optB88-vdW predicts that rhombohedral SrMgGa2 (space group R3m, rhombohedral) has an electronic DOS in a window of about ±0.2 eV centered on the Fermi energy of 0.507 states/eV per atom and a Fermi velocity averaged over the Fermi surface of 4.708 10⁵ m/s.
WC predicts that tetragonal RuPt (space group P4/mmm, tetragonal) has an electronic DOS in a window of about ±0.2 eV centered on the Fermi energy of 1.372 states/eV per atom and a Fermi velocity averaged over the Fermi surface of 4.747 10⁵ m/s.
r²SCAN gives rhombohedral Nb2GaAl3 (space group R-3m, rhombohedral) (pressurized to 6 GPa) an electronic DOS in a window of about ±0.2 eV centered on the Fermi energy of 0.521 states/eV per atom.
r²SCAN gives tetragonal VCuAl (space group I4mm, tetragonal) an electronic DOS in a window of about ±0.2 eV centered on the Fermi energy of 0.525 states/eV per atom, a Fermi velocity averaged over the Fermi surface of 3.473 10⁵ m/s, a Drude plasma energy ħω_p averaged over directions of 3.725 eV, a Drude plasma frequency for light polarized in the basal plane of 4.114 eV, a c-axis unscreened plasma energy of 2.791 eV and a directionally averaged resistivity–mean free path product of 13.50 10⁻¹⁶ Ω m².